DFT results

Q: What does r²SCAN give for a free-standing 2D crystal of AlGaIn4Se3Te3?
A: The alloy formation energy referenced to the corresponding In5GaTe3Se3 and Al5GaTe3Se3 sheets is -0.272 meV per atom.